DFT results

formula  space group  theory  result
CsAsP2O8  R-3  HSE  calculated Eg^dir 5.62 eV; calculated Eg (with SOC) 5.48 eV
disodium thiosulfate  P21/c  HSE  calculated Eg^dir 5.73 eV; calculated Eg (with SOC) 5.68 eV
Ba4RhAu  C2/c  r²SCAN+rVV10  Ba 5d PDOS at EF (states/eV/Ba atom) 0.55; Rh 4d PDOS at EF (states/eV/Rh atom) 0.10; Au 5d PDOS at EF (states/eV/Au atom) 0.012
Sr4GeTe5  I4  r²SCAN+rVV10  me* in the ab plane 0.49 m0; effective electron mass in the c direction 0.35 m0
Ru2YSiP  I4mm  r²SCAN  imaginary part of the interband dielectric function at 3 eV 10; imaginary part of the interband dielectric function at 5 eV 9.1
Ti3Mn4Al  P4/mmm  r²SCAN  average Bader volume per Ti atom 11.1 Å³; average Bader volume per Mn atom 17.3 Å³; average Bader volume per Al atom 12.9 Å³
Pt2IrFe2  Immm  r²SCAN  nearest-neighbour Fe–Pt distance 2.63 Å; nearest-neighbour Fe–Ir distance 2.65 Å
Cd2YSbO6  R3  HSE  calculated Eg^dir 3.51 eV; calculated Eg (with SOC) 3.50 eV; calculated Eg^dir (with SOC) 3.50 eV
Y2GeP  Cmcm  r²SCAN  Y 4d PDOS at EF (states/eV/Y atom) 0.44; Ge 4s PDOS at EF (states/eV/Ge atom) 0.004; Ge 4p PDOS at EF (states/eV/Ge atom) 0.28; P 3p PDOS at EF (states/eV/P atom) 0.053
Sc2NiPt3Si4  P-4m2  r²SCAN  Sc 3d PDOS at EF (states/eV/Sc atom) 0.89; Ni 3d PDOS at EF (states/eV/Ni atom) 0.44; Pt 5d PDOS at EF (states/eV/Pt atom) 0.20; Si 3p PDOS at EF (states/eV/Si atom) 0.29
Rb2In2Te6O16  P-1  r²SCAN  calculated energy band gap 3.5 eV
Sr7Pt3  Pnma  r²SCAN  avg. Bader charge (Sr) 1.09 e; avg. Bader charge (Pt) -2.55 e